Simulation summary

Calculations on HfNbTi2C4 in P-1 with HSE12+SOC yield a theoretical electronic band gap of 0.00 eV.
With PBEsol, we obtain for a (001)-oriented Fe2Pt4Pd3 surface in C2/m (15.4 Å thick film) a mean nearest-neighbour distance of 2.670 angstrom, a vertical distance between the film's topmost and bottommost nuclei of 14.41 angstrom and a shortest interatomic distance of 2.629 angstrom.
Calculations on Mg4Zn3O7 in R3 with HSE06 yield a theoretical max. energy gap near EF of 4.389 eV and a theoretical energy gap between occupied and unoccupied states of 4.389 eV.
Calculations on Ta2CrS6 in C2/m with PBEsol+SOC yield a magnetic moment of 0.27 Bohr magnetons per atom.
With PET-OMat-S (machine-learned potential), we obtain for Cd2Hg8Se3S5Te2 in C2 a mixing enthalpy with respect to I-4m2 CdHg4Se4Te and I-4m2 CdHg4S4Te of 9.507 meV/atom.
With PBEsol, we obtain for CaMg5Ag2 in Immm (remark: without LO-TO splitting) a maximum zone-center phonon frequency (no LO-TO splitting) of 271 1/cm.
With LDA, we obtain for a (100)-oriented NiAl2 surface in C2/m (19.3 Å thick film) a theoretical electronic band gap of 0.00 eV.
With PBEsol, we obtain for a (010)-oriented Mg5CdS6 surface in C2/m (11.1 Å thick film) a surface energy γ of 0.97 J/m2.
Calculations on an atomically thin sheet of magnesium metagermanate (MgGeO3) in P21/m (1 monolayer) with rev-vdW-DF2 yield a cleaving energy of 0.38 J/m2.
Calculations on a neutral missing Ta atom in TaPd5Zn4 in P4/mmm (supercell of 40 atoms) with r2SCAN+D3(BJ) yield an average DOS within approximately ±0.4 eV of the Fermi level of 0.319 states/eV per atom.
With HSE06, we obtain for Au6Ag5Ge in C2/m an average DOS within approximately ±0.4 eV of the Fermi level of 0.237 states/eV per atom.
Calculations on the (001) surface of ZrPtGe in Pnma (7.7 Å film) with LDA yield an average DOS within approximately ±0.2 eV of the Fermi level of 0.741 states/eV per atom.
With r2SCAN+SOC, we obtain for a neutral C interstitial in Nb2Pd9Sb in P4/mmm (24-atom cell) an average DOS within approximately ±0.4 eV of the Fermi level of 0.590 states/eV per atom.
Calculations on CuZn8 in I4/mmm with PBEsol yield a softest optical mode frequency at q = 0 (negative if unstable) of 95.25 1/cm.
Calculations on a Te-on-Nb substitution in fergusonite yttrium orthoniobate (site fraction 1/8) with PBEsol yield a substitution energy of 7.02 eV.
With optB86b-vdW, we obtain for Pt3PdNi2Si6 in Pmm2 a theoretical electronic band gap of 0.00 eV.